Simulation summary

compound	symmetry	case	method	remark	result
platinum silicide	Pnma	substitutional phosphorus impurity at the platinum site	GGA-PBEsol	not checked against measurements; the crystal distorts easily, so it may depend on the cell	formation energy relative to that of P's most stable site (extreme Pt-rich limit, where a native defect costs no energy) 1.69 eV; formation energy relative to that of P's most stable site (extreme Si-rich limit, where a native defect costs no energy) 0.00 eV; formation energy relative to that of P's most stable site (chemical potentials midway between their two extremes) 0.73 eV
NiAl	Pm-3m	interstitial P	GGA-PBEsol	not checked against measurements; may not be converged with the cell's size; may depend on the cell's size	formation energy relative to that of P's most stable site (extreme Ni-rich limit, where a native defect costs no energy) 4.20 eV; formation energy relative to that of P's most stable site (extreme Al-rich limit, where a native defect costs no energy) 3.20 eV; formation energy relative to that of P's most stable site (chemical potentials midway between their two extremes) 3.70 eV
copper	Fm-3m	phosphorus interstitial	RPBE	not checked against measurements; a host atom left its site as it relaxed; may not be converged with the cell's size	formation energy relative to that of P's most stable site 1.84 eV
cobalt disilicide	Fm-3m	substitutional phosphorus impurity at the silicon site	r²SCAN	not checked against measurements	formation energy relative to that of P's most stable site (extreme Co-rich limit, where a native defect costs no energy) 0.00 eV; formation energy relative to that of P's most stable site (extreme Si-rich limit, where a native defect costs no energy) 0.39 eV; formation energy relative to that of P's most stable site (chemical potentials midway between their two extremes) 0.00 eV
titanium disilicide	Fddd	phosphorus interstitial, with a the shortest axis and c the longest	r²SCAN	not checked against measurements; a host atom left its site as it relaxed	formation energy relative to that of P's most stable site (extreme Ti-rich limit, where a native defect costs no energy) 3.32 eV; formation energy relative to that of P's most stable site (extreme Si-rich limit, where a native defect costs no energy) 1.49 eV; formation energy relative to that of P's most stable site (chemical potentials midway between their two extremes) 2.41 eV
tungsten disilicide	I4/mmm	substitutional phosphorus impurity at the silicon site	r²SCAN	not checked against measurements	formation energy relative to that of P's most stable site (extreme W-rich limit, where a native defect costs no energy) 0.00 eV; formation energy relative to that of P's most stable site (extreme Si-rich limit, where a native defect costs no energy) 0.00 eV; formation energy relative to that of P's most stable site (chemical potentials midway between their two extremes) 0.00 eV
iridium	Fm-3m	substitutional phosphorus dopant	GGA-PBEsol	not checked against measurements	formation energy relative to that of P's most stable site 0.00 eV
dinickel silicide	Pnma	substitutional phosphorus impurity at the nickel site, the 4c Ni site whose nearest neighbor is Si at 2.29 Å	r²SCAN	not checked against measurements	formation energy relative to that of P's most stable site (extreme Ni-rich limit, where a native defect costs no energy) 4.09 eV; formation energy relative to that of P's most stable site (extreme Si-rich limit, where a native defect costs no energy) 0.74 eV; formation energy relative to that of P's most stable site (chemical potentials midway between their two extremes) 2.42 eV
W	Im-3m	P on W's site	GGA-PBEsol	not checked against measurements	formation energy relative to that of P's most stable site 0.00 eV
cobalt monosilicide	P2_13	substitutional phosphorus impurity at the silicon site	RPBE	not checked against measurements	formation energy relative to that of P's most stable site (extreme Co-rich limit, where a native defect costs no energy) 0.00 eV; formation energy relative to that of P's most stable site (extreme Si-rich limit, where a native defect costs no energy) 0.00 eV; formation energy relative to that of P's most stable site (chemical potentials midway between their two extremes) 0.00 eV
vanadium disilicide	P6_222	phosphorus interstitial	GGA-PBEsol	not checked against measurements	formation energy relative to that of P's most stable site (extreme V-rich limit, where a native defect costs no energy) 5.03 eV; formation energy relative to that of P's most stable site (extreme Si-rich limit, where a native defect costs no energy) 3.26 eV; formation energy relative to that of P's most stable site (chemical potentials midway between their two extremes) 4.14 eV
RhSi	Pnma	P on Rh's site	r²SCAN	not checked against measurements	formation energy relative to that of P's most stable site (extreme Rh-rich limit, where a native defect costs no energy) 6.53 eV; formation energy relative to that of P's most stable site (extreme Si-rich limit, where a native defect costs no energy) 0.32 eV; formation energy relative to that of P's most stable site (chemical potentials midway between their two extremes) 3.42 eV
ruthenium	P6_3/mmc	phosphorus interstitial	RPBE	not checked against measurements	formation energy relative to that of P's most stable site 2.65 eV
CuAl2	I4/mcm	P on Cu's site	GGA-PBEsol	not checked against measurements	formation energy relative to that of P's most stable site (extreme Cu-rich limit, where a native defect costs no energy) 0.96 eV; formation energy relative to that of P's most stable site (extreme Al-rich limit, where a native defect costs no energy) 0.00 eV; formation energy relative to that of P's most stable site (chemical potentials midway between their two extremes) 0.29 eV
Rh	Fm-3m	P on Rh's site	r²SCAN	not checked against measurements	formation energy relative to that of P's most stable site 0.00 eV
gold	Fm-3m	phosphorus interstitial	GGA-PBEsol	not checked against measurements; may not be converged with the cell's size	formation energy relative to that of P's most stable site 1.04 eV